AlAg in P-3m1, 2/2 superlattice | r2SCAN meta-GGA | DOS within ~0.4 eV of E_F: 0.268 states/eV per atom | G_H: 29.52 GPa | E_VRH: 80.56 GPa | Poisson's ratio from the Hill-averaged bulk and shear moduli: 0.365 | longitudinal sound velocity v_l (polycrystalline): 4.524 km/s | transverse acoustic velocity v_T in polycrystalline form: 2.088 km/s
hafnium indium carbide in R-3m | vdW-DF-C09 | DOS within ~0.4 eV of E_F: 0.280 states/eV per atom
Y2Hf4C3N3 in P2/m, 1/1 superlattice | AM05 | DOS within ~0.4 eV of E_F: 0.167 states/eV per atom
SrCaGe2N2 in P4mm, 1/1 superlattice | rSCAN | DOS within ~0.4 eV of E_F: 0.172 states/eV per atom
HfTiV4Mo2N4 in Pmm2, 1/1 superlattice | r2SCAN+rVV10 | DOS within ~0.4 eV of E_F: 0.598 states/eV per atom
NbPd3 in Pmmn | DFT-LDA | DOS within ~0.4 eV of E_F: 0.600 states/eV per atom
SrPdAu4 in P-6m2 | DFT-LDA | DOS within ~0.4 eV of E_F: 0.278 states/eV per atom
vanadium digermanide in I4/mmm | r2SCAN meta-GGA | DOS within ~0.4 eV of E_F: 0.446 states/eV per atom
Zr3Ta3AlIr in R3, 1 + 1 superlattice | r2SCAN meta-GGA | DOS within ~0.4 eV of E_F: 0.704 states/eV per atom
Y6Ga2CN in P4/mmm, 1/1 superlattice | HSE06 hybrid DFT | DOS within ~0.4 eV of E_F: 0.250 states/eV per atom
BaGa3Al in I4mm | mBEEF | DOS within ~0.4 eV of E_F: 0.282 states/eV per atom
TaMoC2 in P-6m2, 4/4 superlattice | DFT (PBEsol) | DOS within ~0.4 eV of E_F: 0.492 states/eV per atom
AgCu2I2Br2 in Cmm2, 1/1 superlattice | WC (remark: doubtful: the average over energy may be far from the value at the Fermi level itself, and can even change the other way) | DOS within ~0.4 eV of E_F: 0.790 states/eV per atom
PtCu3 in Pm-3m | AM05 | DOS within ~0.4 eV of E_F: 0.475 states/eV per atom
SrCaPd2Ga in P2, 2 + 2 superlattice | DFT (PBEsol) | DOS within ~0.4 eV of E_F: 0.473 states/eV per atom
Zr2CuP2 in P63/mmc | HSE06 hybrid DFT (remark: doubtful: the average over energy may be far from the value at the Fermi level itself, and can even change the other way) | DOS within ~0.4 eV of E_F: 0.349 states/eV per atom